Simulation summary

cyclo-CH(O)CH₂CHCHCHCHCH₂CH adsorbed on Cu(111) by rev-vdW-DF2 => minimum adsorbate–surface O–Cu distance 2.00 Å, minimum adsorbate–surface C–Cu distance 2.03 Å, O–C bond length in the adsorbate 1.42 Å, longest C-C bond length in the adsorbate 1.53 Å